First-principles data

HSE06-D3(BJ)//r²SCAN+rVV10 with a ωB97M-V cluster correction predicts that the etch step (*O)SiCl3 + HF(g) → *OH + SiCl3F(g) (HF breaking the last Si-O back bond; once the site has reacted with 2 HCl) on α-cristobalite SiO2(101) surface with 4.9 single silanols/nm² (simulation cell of 1.63 nm²) (remark: r2SCAN+rVV10 missed its lab check on barriers) has an activation barrier (from the adsorbed state) of 1.72 eV, a transition-state energy (relative to the separated reactants) of 1.11 eV and a reverse barrier (from the adsorbed products) of 1.36 eV.